{"compound": "Al3Li4Ge3O12Br sodalite", "method": "DFT-r2SCAN", "Fröhlich polaron constant α of conduction electrons": 2.14, "Eb (electron polaron) [meV]": 147, "polaron-renormalized electron effective mass [m0]": 0.74, "Fröhlich α (holes)": 14.4, "average energy of the polar longitudinal-optic modes [meV]": 67}
{"compound": "orthorhombic GaCa3As3", "space_group": "Pnma, no. 62", "method": "DFT-r2SCAN", "Fröhlich polaron constant α of conduction electrons": 0.758, "Eb (electron polaron) [meV]": 21, "polaron-renormalized electron effective mass [m0]": 0.37, "Fröhlich α (holes)": 0.737, "binding energy of the hole polaron [meV]": 20, "hole effective mass including the polaron correction [m0]": 0.36}